1. α-quartz SiO2 (P3221), Al on Si's site next to interstitial F, net spin 1 μB at charge +1 and 0 μB at charge 0: HSE06 (remark: the same atoms are lower as another defect; from an extrapolated curve; such barriers missed their lab check, and real ones can be far lower) classical capture barrier from the configuration-coordinate curves (hole capture at charge 0) 0.17 eV, Marcus capture barrier (hole capture at charge 0) 0.20 eV
2. amorphous HfO2 with 6.7 OH groups/nm², Zr atom (in C6H18N3Zr; bonded to 3 N, and to 3 O of the surface) of the adsorbed product of the step O-H* + Zr(NMe2)4 → O-Zr(NMe2)3* + HNMe2, areal coverage of 0.84 per square nanometer: r2SCAN ΔSCF on r2SCAN+rVV10 geometries (remark: its lab check passed, but had no case like this; one small patch, and a learned potential made the glass; its calibration, in a metal, may not carry over; the product may have lower forms; less sure for a transition metal in a compound) core-level Zr 3d5/2 binding energy (from the vacuum level of the adsorbate-free surface, calibrated to one measured line) 184.93 eV